{"compound": "Mo(110) surface carrying 1.2 adsorbed sulfur atoms per nm², with no termination before adsorption", "system": "in-plane supercell area: 0.84 nm2", "method": "r²SCAN+rVV10", "remark": "from a provisional projection", "mean ICOHP per S–Mo bond, added S with 4 Mo neighbours [eV]": -2.54, "avg. S-Mo bond order from ICOBI, added S on 4 Mo": 0.43}